Simulation summary

Crystal  Space group  System  Functional  Remark  Defect formation energy [eV]
AlGa2As3  R3, rhombohedral  neutral arsenic-site vacancy (V_{As}) (site 2 of 4), 48-atom host supercell, chemical potentials taken from the elemental phases  r²SCAN  -  4.12
NiSe2V2O10  P-1, triclinic  neutral selenium-site vacancy (v_{Se}), 30-atom host supercell, chemical potentials taken from the elemental phases  OFR2  doubtful: it includes the strain energy of another functional's geometry  4.16